wet-etch step in which HCl in water breaks the Cd-Se bond of the CdSe cluster model Cd(OH)(H2O)2-SeH, via initial addition of the incoming ligand to the metal, 1 M etchant as a preformed complex, 3 added explicit waters by r2SCAN-D4/SMD//B3LYP-D4 (remark: this method missed its lab check; the metal has fewer neighbors than in many solids, so may react far more easily than its film; the metal may hold too few waters; ωB97M-V's barriers on metals are below measured ones) → overall free-energy barrier ΔG‡ (25 °C, largest climb from the reactants or any earlier minimum) 50.3 kJ mol⁻¹, common logarithm of the transition-state theory (TST) rate per bond per second with 1 molar pre-associated etchant at 25 °C 4.0
aqueous cleavage of the Ga-O bond of Ga(OH)2(H2O)-OZn(OH)(H2O)2 (a cluster model of an oxide of In, Ga, Zn or Sn, such as IGZO or ITO) by oxalic acid, explicit solvation by 3 extra H2O, etchant conc. 1 M, alternate mechanism to the lowest found, via initial addition of the new ligand to the metal by ωB97M-V/C-PCM//B3LYP-D4 (remark: this method missed its lab check; rough, as a constrained structure stands in for a saddle; the metal has fewer neighbors than in many solids, so may react far more easily than its film; the metal may hold too few waters; ωB97M-V's barriers on metals are below measured ones; forms with a further bridge, which can be much lower, were left out) → overall free-energy barrier ΔG‡ (25 °C, largest climb from the reactants or any earlier minimum) 69.5 kJ mol⁻¹